| formula | space group | method | bulk modulus [GPa] | observed |
|---|---|---|---|---|
| Ta4Sb7Se17 | #143 | r2SCAN+D4 | 35 | - |
| CoNiSi2 | #4 | DFT (r2SCAN) | 230 | - |
| Hf3TaMo4C8 | #10 | DFT (r2SCAN) | 313 | - |
| HfZrN2 | #194 | DFT (r2SCAN) | 269 | - |
| OsIr2 | I4/mmm | r2SCAN+rVV10 | 403 | - |
| Rb5Ti12N18 | P2/m | DFT (r2SCAN) | 142 | - |
| cuspidine-type Pr4Ga2O9 | - | DFT (r2SCAN) | 121 | - |
| SbTe2 | #12 | r2SCAN+rVV10 | 20 | - |
| α-yttrium trialuminide | - | DFT (r2SCAN) | 74 | - |
| YAlTe | P-3m1 | DFT (r2SCAN) | 26 | - |
| LaZn2AlSi | Imm2 | r2SCAN+rVV10 | 87 | - |
| GdSn2TaV8O28 | #14 | DFT (r2SCAN) | 36 | - |
| Li2CaLuMgAlN4 | #7 | DFT (r2SCAN) | 132 | - |
| Li2GaRhTi2O8 | #36 | DFT (r2SCAN) | 167 | - |
| TiFeB6 | #31 | DFT (r2SCAN) | 265 | - |
| Hf6TiN8 | #186 | DFT (r2SCAN) | 250 | - |
| Cs2NaGdHF5 | Amm2 | DFT (r2SCAN) | 33 | - |
| Hf2Nb2Ge2C3 | R-3m | DFT (r2SCAN) | 195 | - |
| IrCu3 | #193 | DFT (r2SCAN) | 199 | - |
| HoPd2Ge | #62 | DFT (r2SCAN) | 131 | - |
| spinel CuZr2S4 | - | DFT (r2SCAN) | 95 | - |
| potassium tetracyanocuprate(I) (K3Cu(CN)4) | #161 | r2SCAN+rVV10 | 22 | - |
| Mg15ZnS16 | #111 | DFT (r2SCAN) | 61 | - |
| CuGe10MoTe8Se4 | #156 | r2SCAN+rVV10 | 42 | - |
| cadmium telluride (CdTe) | #129 | r2SCAN+rVV10 | 22 | CdTe (F-43m): bulk modulus = 42.9 GPa |
| Tl2Ag7Zn16Al7Te32 | Cm | DFT (r2SCAN) | 45 | - |
| Ir3Ga | #194 | DFT (r2SCAN) | 299 | - |
| RbCaAl3Si5O16 | #2 | r2SCAN+rVV10 | 67 | - |
| Sc4O4N | #166 | DFT (r2SCAN) | 177 | - |
| Zr2Co3Si | #166 | DFT (r2SCAN) | 196 | - |
| TaNiAl | #63 | DFT (r2SCAN) | 202 | - |
| Hf4Zr16O37S | #1 | DFT (r2SCAN) | 185 | - |